Computed values

According to DD-PBE0 on HSE06 geometries, a Sc–Sc defect pair (Sc_Si–Sc_Si) in 4H-silicon carbide (P6_3mc) (4H polytype, charge -1, spin 1/2, on the quasi-cubic site of Si and the quasi-cubic site of Si, about C1 symmetry, nucleus: Sc with 4 C at 2.09 to 2.14 Å, part of the defect, 2.09 Å from the atom with the most spin) (remark: transition-metal guests' couplings missed their lab check) has a scandium-45 isotropic hyperfine constant of 11.8 MHz and a (A∥ − a_iso)/2 for the ⁴⁵Sc nucleus of 28.5 MHz.
According to HSE06 hybrid DFT, Sc incorporated on the Mg sublattice in magnesium oxide (charge 0, spin 1/2, about D4h symmetry, nucleus: Sc with 6 O at 2.14 to 2.21 Å, part of the defect and with the most spin) (remark: transition-metal guests' couplings missed their lab check; the orbital term is left out, and may be large) has a scandium-45 isotropic hyperfine constant of -132 MHz and a (A∥ − a_iso)/2 for the ⁴⁵Sc nucleus of -41.4 MHz.